formula	system	functional	remark	result
reaction RhCp(CO)2* → RhCp(CO)* + CO* on Rh(211) precovered with 1.7 (Cp) per nm²	surface cell area 1.78 nm²	r2SCAN+rVV10//rev-vdW-DF2	the same calculation in rev-vdW-DF2 missed its lab check on clean surfaces' barriers; the layer rearranges into a higher form than its reference, and a lower one may exist; the search may have missed a lower arrangement of the layer; the slab's lower magnetic state isn't used	transition-state energy relative to the gas-phase reactant -4.56 eV; ΔΔE_TS (covered − clean, each vs. gas phase) 0.64 eV
the reaction H2O* → OH* + H* on Mo(110) precovered with 6.2 I per nm²	1.12 nm² cell	RPBE//rev-vdW-DF2	any barrier to entering the layer is left out	transition-state energy relative to the gas-phase reactant 0.82 eV
CpRu(CO)2Et* → CpRu(CO)2(C2H4)* + H* on Ru(0001) with 5.0 C$_2$H$_5$ per nm² preadsorbed	surface cell area 1.59 nm²	rev-vdW-DF2	this method missed its lab check on clean surfaces' barriers; the layer rearranges into a higher form than its reference, and a lower one may exist; the search may have missed a lower arrangement of the layer; any barrier to entering the layer is left out	transition-state energy relative to the gas-phase reactant -0.01 eV
the reaction CH3CH2OH* → CH3CH2O* + H* on Ir(111) precovered with 1.9 (MeCp) per nm²	1.61 nm² cell	optB88-vdW//rev-vdW-DF2	the same calculation in rev-vdW-DF2 missed its lab check on clean surfaces' barriers; any barrier to entering the layer is left out	transition-state energy relative to the gas-phase reactant -0.08 eV
reaction Ni(tmeda)Cl2* → Ni(tmeda)Cl* + Cl* on Al/Ni-terminated NiAl(110) precovered with 3.0 CH3CH(CH2)CH3 per nm²	1.64 nm² cell, tmeda: tetramethylethylenediamine	RPBE//rev-vdW-DF2	the barrier may be far too high, as the path may not begin at the reactant's lowest pose; any barrier to entering the layer is left out; may be bound too weakly, as this method favours another spin	transition-state energy relative to the gas-phase reactant 2.50 eV
SiHCl$_3$* → SiHCl$_2$* + Cl* on the Si-terminated NbSi$_2$(10$\bar{1}$2) surface with 3.9 CH$_3$O/nm² preadsorbed	surface cell area 1.53 nm²	rev-vdW-DF2	this method missed its lab check on clean surfaces' barriers; the path may rise further; only an estimate, as no saddle converged	transition-state energy relative to the gas-phase reactant -0.12 eV
reaction Co(tmeda)Cl2* → Co(tmeda)Cl* + Cl* on Si-terminated CoSi2(111) precovered with 8.1 Cl per nm²	1.49 nm² cell, tmeda: tetramethylethylenediamine	r2SCAN+rVV10//rev-vdW-DF2	the same calculation in rev-vdW-DF2 missed its lab check on clean surfaces' barriers; the barrier may be far too high, as the path may not begin at the reactant's lowest pose; the surface itself rearranges; only an estimate, as no saddle converged	transition-state energy relative to the gas-phase reactant 1.21 eV